DFT results

Crystal, Space group, Method, Result
CuCo2AuO4, "R-3m, rhombohedral", r2SCAN+U, calculated density 8.82 g/cc; ΔE vs. competing phases 44 meV atom⁻¹
Zn3Te2S, Cc, "r2SCANh, of the electrons alone, at long wavelengths", birefringence 0.011; RI 2.603